MgHfTa (Cmme) | r²SCAN | Re ε$_{r}$ at 633 nm wavelength -7.8 | imaginary dielectric function ε$_{2}$(633 nm) 22